{"compound": "La3RhAl3Ge2", "space_group": "P-62m", "system": "(10-10) surface, 12.5 Å film", "method": "r2SCAN", "workfunction [eV]": 2.6}
{"compound": "Ag2ZnIn", "space_group": "I4/mmm", "system": "Au(Ag) center, 1 in 16", "method": "HSE06", "N(E) within ~0.4 eV of EF [states/eV per atom]": 0.242}
{"compound": "Ca2Pt3PdAl4", "space_group": "P-4m2", "system": "Ir(Pt) center (4-fold site), 1 in 12", "method": "r2SCAN", "length of lattice vector a [Å]": 4.274, "c lattice constant [Å]": 10.20, "average distance from the dopant site to its 4 nearest neighbors [Å]": 2.462, "ΔV_atom/V_atom [%]": -0.418}
{"compound": "TaMoC2", "space_group": "P-3m1", "system": "neutral V(Mo) center, 36-atom cell", "method": "PBEsol", "N(E) within ~0.4 eV of EF [states/eV per atom]": 0.563}
{"compound": "Mg4GaSn", "space_group": "P4/mmm", "method": "HISS", "N(E) within ~0.2 eV of EF [states/eV per atom]": 0.313}
{"compound": "Ti2Ag", "space_group": "I4/mmm", "system": "Pt substituting for Ti, 1 in 18", "method": "r2SCAN+rVV10", "N(E) within ~0.4 eV of EF [states/eV per atom]": 0.795}
{"compound": "P2S3", "space_group": "Pmn2_1", "system": "two-dimensional crystal, 4 layers", "method": "HSE06+D3", "mean nearest-neighbour (NN) spacing [Å]": 2.111, "separation of the outermost nuclei along the surface normal [Å]": 18.46, "mean interlayer d-spacing [Å]": 5.352}
{"compound": "Pb5Sn3SSe7", "space_group": "Pm", "system": "neutral Pb(Se) center (site 1 of 7), 32-atom cell", "method": "TM", "theoretical energy of the lowest unoccupied state relative to the highest occupied state [eV]": 0.000}
{"compound": "NbV3Mo2Si2", "space_group": "Pmm2", "method": "optB88-vdW", "theoretical band gap Eg [eV]": 0.0}
{"compound": "SrB2PbO6", "space_group": "R-3", "system": "neutral V(O) center, 40-atom cell", "method": "HSE06", "theoretical energy of the lowest unoccupied state relative to the highest occupied state [eV]": 2.469}
{"compound": "PbO2", "space_group": "Pnnm", "system": "S(O) center, 1 in 16", "method": "r2SCAN", "remark": "doubtful: it includes the strain energy of another functional's geometry", "substitution energy [eV]": 2.4}
{"compound": "Ba5Co5O14", "space_group": "P-3m1", "system": "F substituting for O (site 1 of 3), 1 in 14", "method": "mBEEF", "M_tot per cell [μ_B]": 10, "highest spin magnetic moment among all atomic sites [μ_B]": 2.949}
{"compound": "(100)-oriented HgZn2S3 surface", "space_group": "Imm2", "system": "7.8 Å film", "method": "N12-SX", "ionization energy [eV]": 6.4}
{"compound": "K2RuBr6", "space_group": "Fm-3m", "system": "Se(Br) center, 1 in 24", "method": "r2SCAN", "remark": "doubtful: the cells may be in different spin or electronic states, so their differences needn't come from the stated change", "N(E) within ~0.4 eV of EF [states/eV per atom]": 0.291}
{"compound": "Cs2ZnSi", "space_group": "Cmcm", "method": "PBEsol", "vt (polycrystal) [km/s]": 1.024, "Debye temperature from elastic constants [K]": 104.0}
{"compound": "YRhBi2", "space_group": "C2/m", "method": "HSE06", "theoretical band gap Eg [eV]": 0.0}